Q: What does N12 give for a Sb atom occupying a Si lattice site (Sb_Si) in half-Heusler LiAlSi (1 of 16 replaced)?
A: The energy of substitution is 0.5 eV.

Q: What does MACE-MPA-0 (machine-learned potential) give for a Fe atom occupying a Pd lattice site (Fe_Pd) (site 3 of 3) in Y3Pd2Cu (P-3m1, no. 164) (1 of 12 replaced)?
A: The energy of substitution is 2.1 eV.

Task: estimate the DFT-PBEsol result for Sn substituting for Ge in Y2CdGe2 (P4/mbm) (1 in 12).
Answer: energy of substitution 0.5 eV

Task: estimate the hybrid DFT (HSE06) result for Ru substituting for Ti in Ti2C (I41/amd) (1 in 16) (remark: doubtful: it includes the strain energy of another functional's geometry).
Answer: energy of substitution 1.6 eV

Q: What does GAM give for a N atom occupying an O lattice site (N_O) in CeZnPO (R-3m, no. 166) (1 of 8 replaced) (remark: doubtful: it includes the strain energy of another functional's geometry)?
A: The energy of substitution is 3.8 eV.

Q: What does r2SCAN+SOC give for Sn substituting for Zr (next to 2 C and 4 N) in HfZrCN (P4mm) (1 in 12) (remark: doubtful: it includes the strain energy of another functional's geometry)?
A: The energy of substitution is 6.2 eV.

Task: estimate the DFT (r2SCAN) result for an In atom occupying an Ag lattice site (In_Ag) in Mg3La4Ag (P4/mmm, no. 123) (1 of 4 replaced).
Answer: energy of substitution -0.7 eV

Q: What does DFT-PBEsol give for a Se atom occupying a Br lattice site (Se_Br) in NaIBr2 (P6_3/mmc, no. 194) (1 of 16 replaced)?
A: The energy of substitution is 1.7 eV.

Task: estimate the r2SCAN+D3(BJ)-ATM result for Se substituting for O (site 3 of 3) in Na3InP2O8 (C2/m) (1 in 24).
Answer: energy of substitution 4.2 eV

Q: What does PET-MAD-S 1.6 (machine-learned potential) give for a La atom occupying a Ba lattice site (La_Ba) (site 2 of 2) in Ba2NiP (R3m, no. 160) (1 of 14 replaced)?
A: The energy of substitution is -0.2 eV.

Q: What does DFT-PBEsol give for an As atom occupying a Ge lattice site (As_Ge) in Mg2YCu2Ge2 (R-3m, no. 166) (1 of 14 replaced) (remark: doubtful)?
A: The energy of substitution is 0.0 eV.

Q: What does DFT (r2SCAN) give for a Sn atom occupying a Mg lattice site (Sn_Mg) (site 1 of 2) in Mg2ZrFeRh4 (P4/mmm, no. 123) (1 of 8 replaced)?
A: The energy of substitution is -0.1 eV.

Q: What does PET-MAD-S 1.6 (machine-learned potential) give for a Sb atom occupying a Hf lattice site (Sb_Hf) in 1T-hafnium ditelluride (P-3m1, no. 164) (1 of 9 replaced) (remark: doubtful: it includes the strain energy of another functional's geometry)?
A: The energy of substitution is 3.0 eV.

Q: What does PET-OMAD-S (machine-learned potential) give for a Pb atom occupying an In lattice site (Pb_In) in TaRu2In (P4/mmm, no. 123) (1 of 8 replaced)?
A: The energy of substitution is 1.4 eV.

Q: What does DFT (r2SCAN) give for a Zr atom occupying a Cu lattice site (Zr_Cu) in La2Cu2O5 (Pbam, no. 55) (1 of 8 replaced) (remark: doubtful)?
A: The energy of substitution is -6.2 eV.

Task: estimate the r2SCAN+D3(BJ) result for a Sn atom occupying a Ge lattice site (Sn_Ge) (site 2 of 3) in Ca5Ge3O11 (P-1, no. 2) (1 of 6 replaced) (remark: doubtful: the cell isn't fully relaxed).
Answer: energy of substitution 1.5 eV

Task: estimate the DFT-PBEsol result for an Ir atom occupying an Al lattice site (Ir_Al) in aluminum nitride (AlN) (1 of 24 replaced).
Answer: energy of substitution 7.5 eV

Q: What does DFT (r2SCAN) give for a Zr atom occupying a Ti lattice site (Zr_Ti) (site 2 of 2) in Ti2MoAl5 (P4/mmm, no. 123) (1 of 8 replaced)?
A: The energy of substitution is 0.2 eV.

Task: estimate the r2SCAN+D3(BJ) result for a Sb atom occupying a Hg lattice site (Sb_Hg) in CdHgTe2 (P3_121, no. 152) (1 of 9 replaced) (remark: doubtful).
Answer: energy of substitution 1.3 eV

Q: What does DFT (r2SCAN) give for Te substituting for Zn in ZnWO4 (P2/c) (1 in 4) (remark: doubtful)?
A: The energy of substitution is 5.5 eV.

Q: What does PET-MAD-S 1.6+D3(BJ) (machine-learned potential) give for Sb substituting for S (site 5 of 8) in Sn3Pt2S8Se2 (P3m1) (1 in 24)?
A: The energy of substitution is 0.5 eV.

Q: What does DFT-PBEsol give for a W atom occupying a Sc lattice site (W_Sc) (next to 9 Ag and 1 Au) in Sc2AuAg3 (P4mm, no. 99) (1 of 8 replaced)?
A: The energy of substitution is 3.6 eV.

Task: estimate the hybrid DFT (HSE06) result for a Ge atom occupying a Mg lattice site (Ge_Mg) in magnesium nitride (Mg3N2) (Ia-3, no. 206) (1 of 24 replaced).
Answer: energy of substitution 3.4 eV

Task: estimate the optPBE-vdW result for B substituting for C (site 2 of 2) in Hf5Ga2C3 (C2/m) (1 in 9) (remark: doubtful: it includes the strain energy of another functional's geometry).
Answer: energy of substitution 1.3 eV